According to r2SCAN molecular dynamics, one impact of a neutral 25 eV Xe atom on fluorinated monoclinic HfO₂(1̄11) with 18.3 × 10¹⁴ F atoms/cm² (incident along the normal, aimed at a point 0.1 Å from the highest Hf atom, on a line that passes 0.54 Å from F 1.8 Å above the top and 0.10 Å from Hf at the top, slab at 0 K, depths below the host's highest atom, negative above it) (remark: the total energy wasn't well conserved; one trajectory, not a mean) has a kinetic energy (KE) of the substrate atoms at a simulation time of 77.2 fs of 9.49 eV, a kinetic energy (KE) of the substrate atoms at a simulation time of 104.1 fs of 13.89 eV, a kinetic energy (KE) of the substrate atoms at a simulation time of 144.9 fs of 8.11 eV, a kinetic energy (KE) of the substrate atoms at a simulation time of 186.9 fs of 7.96 eV, a kinetic energy (KE) of the substrate atoms at a simulation time of 228 fs of 7.69 eV and a kinetic energy (KE) of the substrate atoms at a simulation time of 270 fs of 7.57 eV.